Calculated properties

At the r2SCAN+rVV10 level, C-H glass (5 at.% H, balance C, 3.457 g/cm3) (remark: a learned potential made the glass; the glass is under strong stress; this method failed its lab check; its conductivities tend to be low) shows a k<sub>AF</sub> (T = 600 K) of 4.47 W/m·K. According to r2SCAN+rVV10, amorphous Ga24Se76 (remark: a learned potential made the glass; this method failed its lab check; its conductivities tend to be low) has a k<sub>AF</sub> (T = 600 K) of 0.157 W/m·K.